Calculated properties

Ca2 Pt4 Si3 Zn1 (space group P-4m2), Ag_{Pt} (site 2 of 3), sublattice concentration 1/16 by optB88-vdW (remark: doubtful: it includes the strain energy of another functional's geometry) => substitution energy E_sub 1.57 eV
Pd3Al (space group I4/mcm) by EAM (force field) (remark: doubtful) => minimum optical phonon frequency ω_min at the Γ point (imaginary modes negative) 116.8 1/cm
chalcopyrite Ga2AsSb(110) slab, 4.2 Å thin film by DFT-HSE06 => computed E_gap 1.87 eV [lab value: bulk GaAs0.5Sb0.5 (alloy, F-43m): band gap 0.81 eV]
B2 Ni1 Ti2 (space group P4/mbm), Al_{Ni}, sublattice concentration 1/8 by DFT-HSE06 => DOS within ~0.4 eV of EF 0.320 states/eV per atom
Al1 Co1 Mn2 (space group P4mm) by PBEsol+DMFT => largest long-lived d-shell local moment in the paramagnetic state 3.385 μB, maximum instantaneous local moment of a d shell 3.583 μB
Ca2 I6 Mn1 (space group R-3) by r2SCAN+rVV10 => magnetic moment per atom 0.56 μ_B/atom
Ge4 Ni7 Pd1 (space group Pm) by r2SCAN+rVV10 => DOS within ~0.4 eV of EF 0.433 states/eV per atom
Al4 Cu1 Mo1(101) slab (space group P4/mmm), 16.9 Å thin film by HISS => computed E_gap 0.00 eV
Cd1 Hg2 Se5 Zn2(100) slab (space group I-4m2), 8.3 Å thin film by DFT-PBEsol => conduction band minimum below the vacuum level 4.47 eV
NbRu2Fe (space group P4/mmm), (110) surface, 11.0 Å film by DFT-r2SCAN => E_surf 2.44 J/m^2
CaMgAgGa (space group F-43m) by DFT (LDA) => DOS within ~0.2 eV of EF 0.487 states/eV per atom, avg. Fermi velocity vF 7.373 10⁵ m/s
Mo1 Ni4(101) slab (space group I4/m), 6.0 Å thin film by HISS+SOC => DOS within ~0.2 eV of EF 0.640 states/eV per atom